| Crystal | System | Method | Permanent electric dipole moment [D] |
|---|---|---|---|
| gaseous SiClBrI2 | name: bromochlorodiiodosilane | ωB97M-V without VV10//ωB97X-D3(BJ) | 0.42 |